Task: estimate the HSE06 result for F at an interstitial site next to substitutional Au (F$_{i}$–Au$_{Si}$) in c-Si (net spin 2 μB at charge 0 and 1 μB at charge -1) (remark: it has rearranged away from the named sites; the spin is unsure).
Answer: (0/1−) level relative to the valence band maximum 0.89 eV and (0/1−) level's depth below the conduction band minimum 0.25 eV

Q: What does HSE06 give for Si substituting for O (Si$_{O}$) in ferroelectric LiNbO$_3$ (remark: an unsure finite-size correction; the host's gap is unsure)?
A: The (6+/4+) level relative to the valence band maximum is 4.12 eV and the (6+/4+) level's depth below the conduction band minimum is 1.11 eV.

Q: What does r2SCAN with HSE06 band edges give for As at an interstitial site (As$_{i}$) in hexagonal GaN (remark: a lower state may be missing; the host's gap may be too narrow)?
A: The (1+/0) level relative to the valence band maximum is 1.85 eV, the (1+/0) level's depth below the conduction band minimum is 1.36 eV, the (0/1−) level relative to the valence band maximum is 2.79 eV and the (0/1−) level's depth below the conduction band minimum is 0.42 eV.

Task: estimate the G0W0 from r2SCAN + r2SCAN relaxation energies result for Pd substituting for Si (Pd$_{Si}$) in β-Si$_3$N$_4$ (remark: less sure for a partly filled d or f shell; a charge may not be stable; the carriers may be the host's own; the host's gap may be too narrow; a doubtful quasiparticle; not converged with the cell's size; not checked against measurements).
Answer: (2+/1+) level relative to the valence band maximum 0.03 eV

Task: estimate the HISS result for a missing Si atom next to a missing Si atom (V$_{Si}$–V$_{Si}$) in 4H-SiC in P6$_3$mc, #186 (on the hexagonal site of Si and the hexagonal site of Si, net spin 6 μB at charge -2 and 5 μB at charge -3, in a metastable form at charge -2) (remark: the same atoms are lower as another defect; the spin is unsure; the pair isn't bound at some charges; this method missed its lab check).
Answer: (2−/3−) level relative to the valence band maximum 2.44 eV and (2−/3−) level's depth below the conduction band minimum 1.24 eV

Q: What does r2SCAN+rVV10 give for Sn-site Bi in free-standing 1T-SnS$_2$ single layer (remark: such values missed their lab check)?
A: The (2+/1+) level relative to the valence band maximum is -0.87 eV, the (2+/1+) level's depth below the conduction band minimum is 2.83 eV, the (+2/+1) transition level referenced to vacuum is -7.99 eV, the (1+/0) level relative to the valence band maximum is 0.26 eV, the (1+/0) level's depth below the conduction band minimum is 1.69 eV and the (+1/0) transition level referenced to vacuum is -6.85 eV.

Q: What does G0W0 from r2SCAN + r2SCAN relaxation energies give for Si substituting for N (Si$_{N}$) in ScAl$_7$N$_8$ in Cm, #8 (an ordered alloy, on the 2a site with 4 Al neighbours at a mean 1.94 Å) (remark: the host's gap may be too narrow; not converged with the cell's size; not checked against measurements)?
A: The (0/1−) level relative to the valence band maximum is 3.08 eV.

Task: estimate the HSE06 result for Ga substituting for Ba (Ga$_{Ba}$) in rhombohedral BaTiO$_3$ (remark: the host's gap is unsure; this method missed its lab check).
Answer: (1+/1−) level relative to the valence band maximum 3.05 eV and (1+/1−) level's depth below the conduction band minimum 1.24 eV